DFT results

transition-state theory on rev-vdW-DF2//r2SCAN+rVV10 run on clean Ru(0001) surface, reaction AlMe3 → AlMe2* + Me* (AlMe3 = trimethylaluminium) at a full inhibitor layer of (dimethylamino)trimethylsilane (bound by SiMe3(NMe2) → SiC5H14N* + ½ H2; 1.9 per nm²), 10 Pa gas pressure, 1.57 nm² cell (remark: not checked against measurements; from a constrained structure, not a true saddle; other bonds change too; the inhibitors move aside, over an unknown barrier; the product can fall back, so it assumes a further step that takes 1 s; the top may be a constrained point on the way into the layer; with estimated vibrations) finished: log10(net TOF / s⁻¹) at 150 °C, without competing reactions = 0.9, log10(net TOF / s⁻¹) at 250 °C, without competing reactions = -0.2, log10(net TOF / s⁻¹) at 350 °C, without competing reactions = -2.3
HSE06 on r2SCAN geometries run on In-Ga-Zn oxide (amorphous, 3:1:2 metal atomic ratio), Zn atom (bonded to 4 O; 2.47 Å from the defect) at interstitial H (charge +1; as a hydroxyl; nearest metals Zn at 2.3 Å, Zn at 2.5 Å, Zn at 2.5 Å, In at 2.6 Å and In at 2.7 Å) (remark: such values missed their lab check; a learned potential made the glass) finished: C_Q (e²qQ/h) of ⁶⁷Zn = 25.4 MHz
HSE06-D3(BJ)//r2SCAN+rVV10 run on otherwise clean 2×1-reconstructed Si(001) with the first atom's dimer partner replaced by one Ga atom, reaction Cl* + H* → HCl(g) (recombinative desorption) at neighbouring atoms of two dimers in one row (Si-Cl and Si-H), cell cross-section 2.36 nm² parallel to the surface (remark: not checked against measurements) finished: reaction energy with products at infinite separation = 2.83 eV, reaction energy ΔE before by-product desorption, products adsorbed = 2.38 eV, E_des of the gaseous product = 0.45 eV
RPBE//r2SCAN+rVV10 run on Si(110), with one H on each top Si atom, after adsorbing 4.8 H per nm², reaction 1/2 H2(g) → H(surface), 1.25 nm² cell (remark: r2SCAN+rVV10 missed its lab check on metals; a rebuilt layer, which a real surface needn't reach) finished: average reaction energy from zero to this coverage = 0.13 eV, mean energy of reaction for raising the coverage from 3.2 per nm² to this value = 0.05 eV
HSE06 on r2SCAN+rVV10 geometries run on planar layered-hexagonal AlN, constrained flat, epitaxially strained to the (0001) plane of the wurtzite phase at +2% biaxial strain (remark: not checked against measurements) finished: VBM relative to the wurtzite film's VBM (anion-aligned) = 1.22 eV, ΔE_c (conduction-band edge minus that of the wurtzite film, anion-referenced) = 0.95 eV
optB88-vdW//rev-vdW-DF2 run on dissociation of adsorbed CH3NC into adsorbed CH2NC and H on the Al/Ir-terminated IrAl(110) surface (remark: not checked against measurements) finished: energy of reaction with all species adsorbed separately = 0.37 eV
a mean-field microkinetic model on optB88-vdW//rev-vdW-DF2 (worse than guessing on published processes) run on thermal ALD of Ni2Si on the Ni-terminated (100) face of δ-Ni2Si (b axis shortest, c axis longest) with Ni(PF3)4 in the first half-cycle and SiH3Cl in the second, doses: 10 Pa for 2 s then 100 Pa for 10 s, with 5 s purges (remark: this model missed its lab check; growth from the precursor alone may be false; saturation is unsure, as dense layers rebuild the surface; unlimited, CVD-like growth from an endless supply of gas, off the film's composition, with solid Ni12P5 favoured; not yet steady) finished: net Ni growth per cycle at 100 °C = 0.33 atoms/nm², net Si growth per cycle at 100 °C = 0.00 atoms/nm²
r2SCAN+rVV10 run on a free-standing (100) film of 8 cation layers cut from tetragonal (P42/nmc) ZrO2, indexed on a 3.6 × 3.6 × 5.2 Å cell, with 1 NH3 taken up on each face per 37 Å² cell (remark: not checked against measurements; it may have no barrier to the lower form; rough, as the bare film leaves this phase; only metastable) finished: adsorption energy per NH3 relative to the bare film (negative if favorable) = -0.783 eV
DFT (PBEsol) run on amorphous SiO2 with 4.1 OH per nm², band of the Hf-N stretch of N bonded to two C and Hf (mixed with the skeletal bend at N bonded to two C and Hf; the lower in wavenumber of 2 such; one mode per cell) at the reacting site before the step O-H* + O-Hf(C5H5)(NMe2)2* → (O)2Hf(C5H5)(NMe2)* + HNMe2 (earlier: HfCp(NMe2)3 binds at O-H and loses NMe2 as HNMe2), 1.5 nm² cell (remark: such values missed their lab check in r2SCAN+rVV10; one small patch, and a learned potential made the glass) finished: harmonic vibrational frequency = 485 1/cm
RPBE//rev-vdW-DF2 run on dissociation of adsorbed CHNH2 into CHNH* and H* on Si-terminated NiSi2(111) finished: activation barrier relative to the adsorbed reactant = 0.74 eV
r2SCAN meta-GGA run on yttrium-doped Al0.75Sc0.25N, hexagonal BN-like polymorph with planarity enforced, 16.7% cation-site doping, zero pressure, one Al28Sc12Y8N48 SQS (remark: not checked against measurements) finished: energy relative to the wurtzite-type (B4) structure = 126.3 meV per formula unit
transition-state theory on ωB97M-V//r2SCAN+rVV10 with a CCSD(T) cluster correction run on otherwise H-covered diamond(001)-2×1, reaction CH3* → CH2* + H* (decomposition of an adsorbed fragment; the group's H moves to a surface C atom that is bonded to its site) at the two atoms of one dimer (C-CH3 and bare C), cell cross-section 1.01 nm² parallel to the surface (remark: r2SCAN+rVV10 missed its lab check on barriers) finished: log k (base 10, s⁻¹), 700 °C = 4.6, log k (base 10, s⁻¹), 900 °C = 6.0, log k (base 10, s⁻¹), 1100 °C = 7.0
r2SCAN-D4//PBE0-D3(BJ) run on gas-phase reaction NbCl5(py) → NbCl5 + pyridine, py: pyridine (remark: not checked against measurements) finished: bond dissociation energy at 298 K (as an enthalpy) = 104.7 kJ/mol
PBEsol + dilute-defect thermodynamics run on niobium trialuminide (Al3Nb) (space group I4/mmm), Nb-rich by 0.2 at.%, D0_22 phase (remark: the same calculation in r2SCAN missed its lab check on diffusion in compounds) finished: effective activation energy of Al vacancy diffusion along the c axis at 300 °C (formation + migration) = 2.76 eV, effective activation energy for diffusion along c via the Al antisite-vacancy pair at 300 °C (formation + migration) = 12.82 eV, effective activation energy for diffusion along c via the Nb antisite-vacancy pair at 300 °C (formation + migration) = 2.78 eV, E_a,eff for Al_i-mediated diffusion along [001] at 300 °C (formation + migration) = 5.83 eV
ωB97M-V/C-PCM//B3LYP-D4 run on breaking of the Si–O bond by aqueous H3PO4 in a Si(OSiH3)2(NH2)-OSiH3 cluster representing silicon oxynitride, 3 added explicit waters, c(etchant) = 1 mol/L, along the associative path (remark: this method missed its lab check) finished: complexation free energy at 25 °C (reactant complex minus separated reactants) = 14.5 kJ/mol, free energy of TS1 (Si–O formation with H transfer) relative to the isolated reactants at 25 °C = 55.0 kJ/mol, relative Gibbs energy of intermediate 1 (adduct, 25 °C, separated reactants = 0) = -22.6 kJ/mol, relative free energy of TS2 at 25 °C (Si-O bond formation, separated reactants taken as zero) = 27.7 kJ/mol, relative free energy at 25 °C of the adduct formed as the second intermediate, with the sum of the isolated reactants set to zero = 1.5 kJ/mol, ΔG(separated reactants → TS3) at 25 °C with 3 H transfers in TS3 = 23.7 kJ/mol
DFT-LDA run on orthorhombic antipolar ZrO2 (space group No. 61, Pbca) containing dysprosium on 6.25% of its cation sites and charge-balancing oxygen vacancies on 1.56% of its O sites, zero pressure, one Zr30Dy2O63 SQS (remark: not checked against measurements) finished: E − E_Pca2_1 = -8.4 meV per formula unit
binary-encounter-Bethe (BEB) theory on Hartree-Fock orbitals with an ωB97M-V threshold run on gaseous Ag(dmae), name: (2-dimethylaminoethoxo)silver (remark: not checked against measurements; Hartree-Fock's electronic state may differ from DFT's) finished: Maxwellian-averaged ionization rate coefficient at an electron temperature of 2 eV = 7.3e-16 m³/s, Maxwellian-averaged ionization rate coefficient at an electron temperature of 3 eV = 4.6e-15 m³/s, Maxwellian-averaged ionization rate coefficient at an electron temperature of 5 eV = 2.6e-14 m³/s, Maxwellian-averaged ionization rate coefficient at an electron temperature of 10 eV = 1.3e-13 m³/s
DD-RSH-CAM run on α-alumina, Ru interstitial (Ru_{i}) (remark: this charge state isn't settled) finished: shortest Ru–O bond length, q = +5 = 1.88 angstrom, shortest Ru–O bond length, q = +4 = 1.93 angstrom, shortest Ru–O bond length, q = +3 = 1.97 angstrom, shortest Ru–O bond length, q = +2 = 2.03 angstrom, shortest Ru–O bond length, q = +1 = 2.07 angstrom, shortest Ru–O bond length, q = 0 = 2.19 angstrom
HSE06 hybrid DFT run on Pt2Te3 (space group R-3m), r2SCAN-relaxed structure (remark: without dispersion, so weakly bound layers or chains may lie too far apart) finished: average carrier speed at the Fermi level = 6.97 ×10⁵ m/s
r2SCAN on r2SCAN+rVV10 geometries run on bare Ir(111), surface Ir atom (bonded to 9 Ir, and to N of the adsorbate; 0.2 Å above the adsorbate-free surface's top heavy atom) beside intact adsorbed NF3, coverage 0.98 per nm² (remark: at best metastable, as a reacted form is lower) finished: Bader effective charge of iridium in the ground state = 0.09 e, Bader atomic charge q(Ir) in the core-hole final state, hole charge counted = -0.06 e
r2SCAN meta-GGA run on low-density amorphous structure of InGaZnO4 at 5.53 grams per cubic centimetre, In atom (bonded to 4 O; 3.66 Å from the defect) at interstitial H (charge +1; as a hydroxyl; nearest metals Zn at 2.4 Å, Zn at 2.5 Å, Zn at 2.7 Å, In at 3.1 Å and Ga at 3.4 Å) (remark: not checked against measurements; a learned potential made the glass; includes a lasting rearrangement of the glass; without the cell's charged background, about 0.2 eV higher per unit of positive charge; with the core hole its sign may differ) finished: initial-state In 1s core-level shift (CLS) from the mean In binding energy in the defect-free film = 0.37 eV, initial-state contribution to the In 1s binding energy shift, referenced to the same atom with no defect present = 0.17 eV
PBE0-D3(BJ)//ωB97X-D3(BJ) run on the gas-phase dissociative ionization e⁻ + IrCp(CO)(NCMe) → IrCp(CO)⁺ + MeCN + 2 e⁻, NCMe: acetonitrile (remark: not checked against measurements) finished: thermochemical threshold at 0 K = 8.67 eV
r2SCAN+rVV10 run on non-polar orthorhombic (Pbcn) HfO2 with Lu on 12.5% of the cation sites and Ta on 12.5% of the cation sites, stress-free, one quasi-random Hf24Lu4Ta4O64 cell finished: effective coordination of O atoms = 2.8, average bond length of O = 2.073 angstrom
DFT (PBEsol) run on tantalum (Ta) (space group Im-3m), under uniaxial tension along [221], all other stress components relaxed (remark: not checked against measurements; in r2SCAN an instability sets in before the peak) finished: engineering strain at the peak of the tensile stress–strain curve = 30 %
LC-ωPBE-D3(BJ)/SMD//B3LYP-D4 run on Si–O bond cleavage in Si(OH)3-OPO(OH)2 (a cluster model of phosphosilicate glass) by HF2⁻ in aqueous solution, 3 added explicit waters, c(etchant) = 1 mol/L, along the associative path (remark: this method missed its lab check; the change with temperature is unreliable) finished: common logarithm of the transition-state theory (TST) rate per bond per second in 1 molar etchant at 80 °C = 8.3
transition-state theory on HSE06-D3(BJ)//r2SCAN+rVV10 run on OH-passivated 4H-SiC(0001) (one Si–OH bond per topmost Si), reaction O-H* + MoF6 → O-MoF5* + HF, 10 Pa gas pressure, 0.98 nm² cell (remark: not checked against measurements; on the hexagonally stacked one of this polytype's two terraces) finished: E_A (Arrhenius) for volatile product desorption at 250 °C = 0.32 eV, 250 °C desorption rate constant of the gaseous product, as log10(k/s⁻¹) = 12.7
r2SCAN+rVV10 run on freestanding Hf0.5Zr0.5O2 membrane with (110) faces and 7 cation layers, derived from the polar oIII polymorph (Pca2_1), clean slab, c as the polar axis, Hf layers alternating with Zr layers (remark: not checked against measurements) finished: layer-averaged bond length for cation layer 1 (layer 1 at the face with the higher vacuum level) = 2.039 angstrom, layer-averaged bond length for cation layer 2 (layer 1 at the face with the higher vacuum level) = 2.140 angstrom, layer-averaged bond length for cation layer 3 (layer 1 at the face with the higher vacuum level) = 2.138 angstrom, layer-averaged bond length for cation layer 4 (layer 1 at the face with the higher vacuum level) = 2.140 angstrom, layer-averaged bond length for cation layer 5 (layer 1 at the face with the higher vacuum level) = 2.136 angstrom, layer-averaged bond length for cation layer 6 (layer 1 at the face with the higher vacuum level) = 2.132 angstrom
rev-vdW-DF2 run on Co(CH3)Cl* + H* → CoCl* + CH4* on CoAl(110) (Al/Co termination) (remark: this method missed its lab check; the saddle is only one stage's, and another may be higher; DFT didn't follow the whole path) finished: activation barrier from reactants adsorbed at infinite separation = 0.62 eV
HSE06 + Boltzmann transport with a constant mean free path run on Zr3Al3C5 (space group P63/mmc), r2SCAN-relaxed structure (remark: not checked against measurements) finished: three-axis-averaged transverse orbital Δρ/ρ(0) at Bℓ = 100 T nm (ℓ the mean free path) = 0.76 %, three-axis-averaged transverse orbital Δρ/ρ(0) at Bℓ = 1000 T nm (ℓ the mean free path) = 46 %, orbital magnetoresistance with field parallel to current (average of three axes, B times mean free path = 100 T nm) = 0.017 %, orbital magnetoresistance with field parallel to current (average of three axes, B times mean free path = 1000 T nm) = 0.66 %
r2SCAN + T-matrix and Boltzmann transport run on monoclinic HfO2 (space group P21/c), interstitial H, charge +1, no free-carrier scattering, 1e20 defects/cm³, averaged over directions (remark: this method missed its lab check on dopants that give free carriers; the defect's scattering is probably a little low; the host's anharmonic force constants fit less well than usual) finished: κ_L reduction at room temperature = 4.5 %, additional thermal resistivity at room temperature = 3.6 m K/kW
r2SCAN meta-GGA run on oxygen interstitial defect in amorphous In-Ga-Zn oxide of metal composition In:Ga:Zn = 2:1:3, Fermi energy at E_C, chemical potential set by ½O2 (remark: a learned potential made the glass; not checked against measurements, and a related check on crystals missed) finished: standard deviation of the formation energy over sites, charge state 0 = 0.24 eV, standard deviation of the formation energy over sites, charge state -2 = 0.44 eV
a collision-limit estimate on ωB97M-V//PBE0-D3(BJ) run on gas-phase reaction AlMe2(vinyl) → AlMe2 + vinyl (remark: not checked against measurements) finished: log10 of an upper bound on the high-pressure rate constant in s⁻¹ at 200 °C = -24.7, log10 of an upper bound on the high-pressure rate constant in s⁻¹ at 300 °C = -17.2, log10 of an upper bound on the high-pressure rate constant in s⁻¹ at 400 °C = -11.9